Calculated properties

K4Tl3MnO8 [C2/m, No. 12] by DFT-r2SCAN -> energy of formation -1.33 eV per atom
Sr2RhPuO6 [P2_1/c, No. 14] by DFT-r2SCAN -> energy of formation -2.65 eV per atom
CuFe3(PO4)4 [Pm, No. 6] by r²SCAN+U -> energy of formation -2.04 eV per atom
Ag2NpO2(PO4)2 [C2/m, No. 12] by DFT-r2SCAN -> energy of formation -1.97 eV per atom
Ca2PtSn3 [Fmmm] by DFT-r2SCAN -> energy of formation -0.66 eV per atom
CsAuP2S7 [C2/c, No. 15] by r²SCAN+rVV10 -> energy of formation -0.50 eV per atom
SrPd5 [P6/mmm, No. 191] by DFT-r2SCAN -> energy of formation -0.38 eV per atom
HfTi2Si [Cmcm, No. 63] by DFT-r2SCAN -> energy of formation -0.54 eV per atom
C14H12Ag2N8S2 [Aea2] by r²SCAN+rVV10 -> energy of formation 0.10 eV per atom
Ti2CoIr [Fm-3m, No. 225] by DFT-r2SCAN -> energy of formation -0.73 eV per atom
C22H24N2O8 [P-1, No. 2] by r²SCAN+rVV10 -> energy of formation -0.37 eV per atom
L12 PdPt3 by DFT-r2SCAN -> energy of formation -0.03 eV per atom